{"compound": "Σ31 (651)[-111] symmetric tilt grain boundary in rock-salt TiN", "method": "RPBE", "remark": "not checked against measurements", "W_sep (work of separation) [J/m²]": 1.72}
{"compound": "Σ29 (520)[001] symmetric tilt grain boundary in bcc Mo", "method": "RPBE", "remark": "not checked against measurements", "W_sep (work of separation) [J/m²]": 3.94}
{"compound": "two hcp ruthenium(0001) electrodes joined by 12.3 silicon atoms per square nanometre", "system": "bottom-to-top order, close-packed directions parallel", "method": "PBEsol", "remark": "the same calculation in r2SCAN missed its lab check; an idealized interface; the parted faces rebuild; a lower structure may exist", "separation energy per unit area at the weakest plane [J/m²]": 4.42}
{"compound": "Σ3 (441)/(225)[1-10] ATGB in fcc Rh", "method": "PBEsol", "remark": "not checked against measurements", "W_sep (work of separation) [J/m²]": 4.96}
{"compound": "CsCl-type RuAl with a Σ33 (714)[11-2] symmetric tilt grain boundary", "method": "PBEsol", "remark": "not checked against measurements; the work of separation may be too high", "W_sep (work of separation) [J/m²]": 3.87}
{"compound": "the Σ21 (111) twist grain boundary in fcc Ir", "method": "r2SCAN", "remark": "not checked against measurements", "W_sep (work of separation) [J/m²]": 4.18}
{"compound": "Σ3 (0001) twin boundary in corundum Al2O3", "method": "PBEsol", "remark": "not checked against measurements", "W_sep (work of separation) [J/m²]": 2.89}
{"compound": "bcc Mo(110) / 7.5 F atoms per nm² / CsCl-type NiAl(110) junction", "system": "from bottom to top, interface supercell of 9:6 surface cells, strain no more than 2.5%, close-packed rows 16° off those of the crystal before", "method": "PBEsol", "remark": "the same calculation in r2SCAN missed its lab check; an idealized interface; the parted faces rebuild; a lower structure may exist", "separation energy per unit area at the weakest plane [J/m²]": 1.76}
{"compound": "Σ3 [1-10] (774)/(558) asymmetrical tilt grain boundary in bcc tantalum", "method": "RPBE", "remark": "not checked against measurements; may depend on the cell's size", "W_sep (work of separation) [J/m²]": 3.92}
{"compound": "C11b MoSi2(110)/O/C11b MoSi2(110) junction with 28.2 O atoms/nm²", "system": "bottom-to-top order, close-packed directions parallel", "method": "RPBE", "remark": "the same calculation in r2SCAN missed its lab check; an idealized interface; the parted faces rebuild; a lower structure may exist", "separation energy per unit area at the weakest plane [J/m²]": 0.73}
{"compound": "Σ59 (553)[1-10] symmetric tilt grain boundary in rock-salt HfN", "method": "r2SCAN", "remark": "not checked against measurements; a lower structure may exist; the cut leaves faces that lie above the crystal's plain ones; may depend on the cell's size", "W_sep (work of separation) [J/m²]": 3.62}
{"compound": "Σ13 (31-40)[0001] symmetric tilt grain boundary in hcp Hf", "method": "PBEsol", "remark": "not checked against measurements; the work of separation may be too high; may not be converged; the cut leaves faces that lie above the crystal's plain ones; may depend on the cell's size; the boundary is a wide layer", "W_sep (work of separation) [J/m²]": 3.61}
{"compound": "Σ3 [1-10] asymmetric tilt CSL boundary joining the (55-1) and (117) planes in diamond-cubic silicon", "method": "r2SCAN", "remark": "not checked against measurements; may not be converged; may depend on the cell's size", "W_sep (work of separation) [J/m²]": 2.60}
{"compound": "Σ3 (11-1)/(-1-15)[1-10] ATGB in fcc Ag", "method": "r2SCAN", "remark": "not checked against measurements; a lower structure may exist; may depend on the cell's size; the boundary is a wide layer", "W_sep (work of separation) [J/m²]": 1.57}
{"compound": "Σ3 (33-1)/(1 1 13)[1-10] ATGB in fcc Al", "method": "r2SCAN", "remark": "not checked against measurements; a lower structure may exist; the cut leaves faces that lie above the crystal's plain ones", "W_sep (work of separation) [J/m²]": 1.86}
{"compound": "twin boundary on (122) in the C54 phase of TiSi2", "system": "axes labelled shortest to longest as a, b, c", "method": "PBEsol", "remark": "not checked against measurements", "W_sep (work of separation) [J/m²]": 3.06}